Simulation summary

Q: What does PBE+D3(BJ) give for a neutral S vacancy (site 4 of 6) in WMo3S6Se2 (P3m1) (36-atom cell, from the pure elements)?
A: The E_f is 3.34 eV.

Task: estimate the PBE result for ferroelectric lithium metatantalate (remark: doubtful: it includes the strain energy of another functional's geometry).
Answer: heat of formation -2.68 eV per atom
Experiment gives it a formation enthalpy of -1419.2 kJ/mol (hexagonal, 298 K).

Q: What does PW91 give for the (10-10) facet of AuFeTe₂ (P-3m1, no. 164) (film thickness 3.6 Å) (remark: doubtful: it includes the strain energy of another functional's geometry)?
A: The E_surf is 0.58 J/m2.

Q: What does PBE give for Ir2GeSi (P21)?
A: The shortest interatomic contact is 2.503 Å.